compound  space group  case  functional  remark  result
Ta2AlC  P63/mmc  Co on Al's site  r2SCAN  -  magnetic moment of Co 1.83 μB; relaxation volume -0.9 Å³; shortest Co-Ta distance 2.81 Å; shortest Co-Al distance 2.93 Å
Ti  P63/mmc  Co on Ti's site  RPBE on r²SCAN geometries  -  magnetic moment of Co 0.96 μB
hexagonal Os  P6<sub>3</sub>/mmc  vacancy-assisted cobalt migration, Os-site substitutional–vacancy pair, vacancy also on the Os site  RPBE on r²SCAN geometries  -  magnetic moment of Co (at the transition state) 0.0 μB
cubic RhAl  Pm-3m  cobalt on an aluminum site at an antiphase domain boundary lying on (110), shift vector 1/2[1-11], laterally offset from the ideal fault structure  r2SCAN  -  magnetic moment of Co (on the site nearest the fault plane) 2.16 μB; magnetic moment of Co (far from the fault) 2.07 μB
trigonal Nb<sub>2</sub>N  P-31m  vacancy-assisted cobalt migration, Nb-site substitutional–vacancy pair, vacancy also on the Nb site  RPBE on r²SCAN geometries  -  magnetic moment of Co (in the lowest state) 1.07 μB
hexagonal Ti<sub>3</sub>SiC<sub>2</sub>  P6<sub>3</sub>/mmc  vacancy-assisted cobalt migration, Si-site substitutional–vacancy pair, vacancy also on the Si site  optB86b-vdW on r²SCAN geometries  -  magnetic moment of Co (at the transition state) 0.0 μB
trigonal V<sub>2</sub>N  P-31m  vacancy-assisted cobalt migration, replacing vanadium, with a vanadium-site vacancy as its partner  optB86b-vdW on r²SCAN geometries  -  magnetic moment of Co (at the transition state) 0.01 μB
WN  Pm-3m  Co migration by the interstitial mechanism  optB86b-vdW on r²SCAN geometries  -  magnetic moment of Co (at the transition state) 0.0 μB
cubic Pt  Fm-3m  Co_Pt at the unstable stacking fault along the 1/6[11-2] slip path on (111)  r2SCAN  this method probably overstates the magnetism  magnetic moment of Co (on the site nearest the fault plane) 2.34 μB; magnetic moment of Co (far from the fault) 2.31 μB
MoC  P-6m2  Co migration by the vacancy mechanism, on Mo's site, paired with a vacancy of Mo  optB86b-vdW on r²SCAN geometries  -  magnetic moment of Co (at the transition state) 0.0 μB
Mo2N  I41/amd  Co migration by the vacancy mechanism, on Mo's site, paired with a vacancy of Mo  PBEsol on r²SCAN geometries  -  magnetic moment of Co (at the transition state) 0.26 μB
tetragonal CuAl<sub>2</sub>  I4/mcm  cobalt-for-aluminum substitution  PBEsol on r²SCAN geometries  -  magnetic moment of Co 0.0 μB